r²SCAN+SOC run on GeIn4La3 (space group I4/mcm), r2SCAN-optimized geometry finished: ballistic conductance per area (across the (001) plane) = 0.243 ×10¹⁵ S/m², ballistic conductance per area (across the (100) plane) = 0.233 ×10¹⁵ S/m², ballistic conductance per area (across the (110) plane) = 0.231 ×10¹⁵ S/m², ballistic conductance per area (across the (101) plane) = 0.240 ×10¹⁵ S/m², ballistic conductance per area (across the (111) plane) = 0.232 ×10¹⁵ S/m²
HSE06 run on GeTa3 (space group I-4), r2SCAN-optimized geometry finished: ballistic conductance per area (across the (001) plane) = 0.168 ×10¹⁵ S/m², ballistic conductance per area (across the (100) plane) = 0.208 ×10¹⁵ S/m², ballistic conductance per area (across the (110) plane) = 0.208 ×10¹⁵ S/m², ballistic conductance per area (across the (101) plane) = 0.178 ×10¹⁵ S/m², ballistic conductance per area (across the (111) plane) = 0.185 ×10¹⁵ S/m²
PBEsol run on CaNNi (space group P4_2/mmc) (remark: not checked against measurements) finished: ballistic conductance per area (across the (001) plane) = 0.0732 ×10¹⁵ S/m², ballistic conductance per area (across the (100) plane) = 0.606 ×10¹⁵ S/m², ballistic conductance per area (across the (110) plane) = 0.733 ×10¹⁵ S/m², ballistic conductance per area (across the (101) plane) = 0.544 ×10¹⁵ S/m², ballistic conductance per area (across the (111) plane) = 0.692 ×10¹⁵ S/m², ballistic conductance per area (mean over all planes) = 0.538 ×10¹⁵ S/m²
PBEsol run on BaPtSb (space group P-6m2), r2SCAN-optimized geometry (remark: without dispersion, so weakly bound layers or chains may lie too far apart) finished: ballistic conductance per area (across the (0001) plane) = 0.170 ×10¹⁵ S/m², ballistic conductance per area (across the (10-10) plane) = 0.491 ×10¹⁵ S/m², ballistic conductance per area (across the (11-20) plane) = 0.505 ×10¹⁵ S/m², ballistic conductance per area (across the (10-11) plane) = 0.413 ×10¹⁵ S/m²
LAK run on Ag3BO3 (space group R32), r2SCAN structure (remark: its Fermi surface is small, so slight doping could change this greatly; the lattice has imaginary phonons at 295 K in one or more functionals) finished: ballistic conductance per area (across the (0001) plane) = 0.0450 ×10¹⁵ S/m², ballistic conductance per area (across the (10-10) plane) = 0.0433 ×10¹⁵ S/m², ballistic conductance per area (across the (11-20) plane) = 0.0436 ×10¹⁵ S/m², ballistic conductance per area (across the (10-11) plane) = 0.0452 ×10¹⁵ S/m²
r2SCAN run on Laves phase Bi2Rb, r2SCAN-optimized geometry (remark: without dispersion, so weakly bound layers or chains may lie too far apart) finished: ballistic conductance per area (across the (001) plane) = 0.504 ×10¹⁵ S/m², ballistic conductance per area (across the (110) plane) = 0.513 ×10¹⁵ S/m², ballistic conductance per area (across the (111) plane) = 0.458 ×10¹⁵ S/m²
HSE06 run on YAu (space group Cmcm), r2SCAN structure, axes a < c < b finished: ballistic conductance per area (across the (111) plane) = 0.514 ×10¹⁵ S/m²
PBEsol run on AlLuNi (space group P-62m), r2SCAN-optimized geometry finished: ballistic conductance per area (across the (0001) plane) = 0.791 ×10¹⁵ S/m², ballistic conductance per area (across the (10-10) plane) = 0.431 ×10¹⁵ S/m², ballistic conductance per area (across the (11-20) plane) = 0.438 ×10¹⁵ S/m², ballistic conductance per area (across the (10-11) plane) = 0.762 ×10¹⁵ S/m²